Computed values

LaPtGa2Ge (001) in I4mm, #107, outermost layer a half layer of La, subsurface Pt by r2SCAN => work function 2.78 eV
ScTi2 in Cmcm, (110) surface, ending in Ti over Sc by r2SCAN => work function 3.15 eV
FeSi in Pm-3m, (111) surface, ending in Si over Fe by r2SCAN => work function 5.12 eV
Sr2CaReO6 in P21/c, (010) surface, ending in O over O and Sr by r2SCAN => work function 3.19 eV
Sr2Bi3 (100) in Pnna, #52, outermost layer Bi, subsurface 2 Sr by r2SCAN+rVV10 => work function 3.62 eV
LaCo2Ge2 (001) in I4/mmm, #139, outermost layer Ge, subsurface 2 Co by r2SCAN => work function 4.87 eV
VAuAl (001) in P4/nmm, #129, outermost layer Au, subsurface Al by r2SCAN => work function 4.59 eV
ZrMnRh2 (001) in P4/mmm, #123, outermost layer a half layer of ZrMn, subsurface 2 Rh by r2SCAN => work function 3.06 eV
TiFeRhGa (110) in F-43m, #216, outermost layer TiFeRhGa, subsurface TiFeRhGa by r2SCAN => work function 4.60 eV
Ca2PdAuAl4 in Amm2, (100) surface, ending in half a plane of Al over Al and CaPd by r2SCAN => work function 3.94 eV
FeCo3 (001) in P4/mmm, #123, outermost layer Co, subsurface Co and Co by r2SCAN => work function 4.39 eV
Y2Ni12As7 in P-6, (11-20) surface, ending in Y (out of Y2As) over As by r2SCAN => work function 3.73 eV